Simulation summary

Calculations on monoclinic TiW2NbO8 in P2/m (+1% (010) biaxial strain) with PBEsol yield a density of electronic states g(E) within roughly 0.4 eV on either side of the Fermi level of 0.475 states/eV per atom, an energy difference ΔE with respect to the unstrained lattice of 3.125 meV atom⁻¹ and an average of the two in-plane principal stresses (tension taken as positive) of 4.719 GPa.

Calculations on tetragonal Co3Pt2Si10 in I4/mmm (-1% (100) biaxial strain) with TPSS yield a density of electronic states g(E) within roughly 0.4 eV on either side of the Fermi level of 0.227 states/eV per atom.

Calculations on monoclinic ordered TiSi0.5Ge1.5 in C2 with PBEsol yield a density of electronic states g(E) within roughly 0.4 eV on either side of the Fermi level of 0.355 states/eV per atom.

With optB88-vdW, we obtain for Sn4Ge7Si in P3m1 a density of electronic states g(E) within roughly 0.4 eV on either side of the Fermi level of 0.136 states/eV per atom.

With PBEsol, we obtain for rhombohedral Fe3Au3O8 in R32 (ε_biax = -3% in the (0001) plane, all other strains zero) a density of electronic states g(E) within roughly 0.4 eV on either side of the Fermi level of 0.549 states/eV per atom, a spin polarization near EF of -64.66 % and a maximum site-projected spin moment of 2.264 Bohr magnetons.

With optB86b-vdW, we obtain for trigonal Ti3VS5Se3 in P3m1 a density of electronic states g(E) within roughly 0.4 eV on either side of the Fermi level of 0.443 states/eV per atom, a spin polarization near EF of -4.02 % and a maximum site-projected spin moment of 0.778 Bohr magnetons.

With PBEsol, we obtain for Hf5Zr5Pt6 in Amm2 (+1.5% biaxial strain in the (001) plane) a density of electronic states g(E) within roughly 0.4 eV on either side of the Fermi level of 0.980 states/eV per atom, an energy difference ΔE with respect to the unstrained lattice of 5.883 meV atom⁻¹ and an average of the two in-plane principal stresses (tension taken as positive) of 3.350 GPa.

Calculations on trigonal TaNBr in P3m1 (external pressure of 3 GPa) with PBEsol yield a density of electronic states g(E) within roughly 0.4 eV on either side of the Fermi level of 0.405 states/eV per atom.